Simulation summary

* NiCu$_{5}$ [P$\bar{3}$m1, trigonal], (10$\bar{1}$0) face, 4.3 Å thick: MEAM (force field) surface formation energy 1.4 J m-2
* Ge2As2Te5 [P-3m1], In substituting for Te (next to 3 As), 1 in 20: SCAN+rVV10 energy of substitution 0.1 eV
* V3S2 [I4/mmm], sheet, 2 layers: rVV10 cleaving energy 0.6 J m-2
* TaNiAl$_{2}$ [P4/mmm, tetragonal], (110) face, 8.0 Å thick: DFT (PBEsol) surface formation energy 2.1 J m-2